We ran r2SCAN+D3(BJ) on a 2D sheet of Ni<sub>5</sub>AsTe<sub>2</sub> (space group I4/mmm, tetragonal) (1 ML) and found that its cleaving energy is 0.59 J/m².

When a 2D sheet of digallium trisulfide (space group Cmc2<sub>1</sub>, orthorhombic) (1 ML) is calculated with HSE06+D3, the cleaving energy is 0.24 J/m².